{"compound": "MoO2Br2 on Mo(110)", "method": "RPBE//rev-vdW-DF2", "remark": "the same calculation in rev-vdW-DF2 missed its lab check on binding energies", "harmonic free energy of adsorption at 10 Pa and 200 °C [eV]": -1.87, "harmonic free energy of adsorption at 10 Pa and 300 °C [eV]": -1.58, "harmonic free energy of adsorption at 10 Pa and 400 °C [eV]": -1.29}